| Formula | Method | Remark | Migration barrier of the pair of substitutional In and a vacancy on Ir sites (along [001]) [eV] | Migration barrier of the pair of substitutional In and a vacancy on Ir sites (along [1-20]) [eV] | Migration barrier of the In interstitial or interstitialcy (along [001]) [eV] | Migration barrier of the In interstitial or interstitialcy (along [1-20]) [eV] |
|---|---|---|---|---|---|---|
| intergranular diffusion of In along the Σ5 (210)[001] symmetrical tilt boundary in fcc Ir | DFT (PBEsol) | the same calculation in r2SCAN missed its lab check | 2.87 | 3.03 | 1.94 | 2.70 |